Simulation summary

crystal  symmetry  method  ε″ (interband, 0.5 eV)  ε″ (interband, 0.75 eV)  ε″ (interband, 1 eV)  ε″ (interband, 1.25 eV)  ε″ (interband, 1.5 eV)  ε″ (interband, 2 eV)
Ba2In2Ge  C2/m  DFT-r2SCAN  26  14  15  18  17  14